Calculated properties

With PBEsol on r2SCAN+rVV10 geometries, we obtain for a shorted capacitor of polar (Pca21) ZrO2 (001) between Mo(110) electrodes (8 cation planes thick, bcc Mo strained to fit the film, abrupt single-domain model, polarization counted from cubic fluorite, with 1/2 H added for each outermost cation at its top interface, polarized away from the top interface) (remark: not checked against measurements) an internal electric field along the film normal (positive along the polarization) of -0.8 MV/cm.

Calculations on the monoclinic-phase (P21/c) ZrO2 (001) capacitor with shorted Ta-terminated TaN(111) top and bottom electrodes (8 cation planes thick, clamped to the polar phase's lattice, twofold axis a along the polar phase's long axis, rock-salt TaN strained to fit the film, abrupt single-domain model) with RPBE on r2SCAN+rVV10 geometries (remark: not checked against measurements; a band edge may be pinned at the Fermi level) yield an OOP electric field magnitude in the film of 0.0 MV/cm.